Simulation summary

Al3ZnCa3Ge2 (P-62m) / r2SCAN / permittivity at 633 nm (ε1) -0.70 / permittivity at 633 nm (ε2) 28
AuCu3F8 (P-1) / r2SCAN / mean electron mass 18.00 electron masses
Y2Pt2Al (Immm) / r2SCAN / energy of formation -1.22 eV per atom
Ta4BS5 (C2/m) / r2SCAN / electrons per atom (filled shells, Ta 5d) 3.8 / electrons per atom (filled shells, B 2p) 2.6 / band centre from the Fermi level (filled shells, B 2p) -4.09 eV / electrons per atom (filled shells, S 3p) 4.5 / band centre from the Fermi level (filled shells, S 3p) -4.19 eV
In5AuY6 (Cmmm) / r2SCAN / plasma frequency 2.86 eV / rms Fermi velocity 3.40 ×10⁵ m/s / resistivity times mean free path 23.8 ×10⁻¹⁶ Ω m² / lowest plasma frequency 2.80 eV / highest plasma frequency 2.90 eV / resistivity times mean free path along best axis 23.2 ×10⁻¹⁶ Ω m²
In3Au4MgBa2 (P-4m2) / r2SCAN / volume 26.2 Å³ per atom
PtPdNbTa (P4mm) / r2SCAN / unscreened plasma energy of free electrons 4.87 eV / least unscreened plasma energy over polarisations 3.93 eV / lowest plasmon 12.64 eV / sunlight absorbed by an opaque piece 42 % / daylight through a 10 nm film 19 % / width of hyperbolic range 0.00 eV
Ti5Ga2N3 (R-3m) / r2SCAN / states at the Fermi level 0.56 per eV per atom